At the HSE06 level, the Hf_Al-Li_Al complex in wurtzite AlN (P6₃mc, hexagonal) (charge 0, spin 1/2, about C1 symmetry, nucleus: N with 4 Al at 1.88 to 1.90 Å, 2.91 Å from the atom with the most spin) (remark: the sign means little, as η is near 1) shows a quadrupole coupling eQVzz/h of ¹⁴N of 0.11 MHz and a field-gradient asymmetry η of 0.97.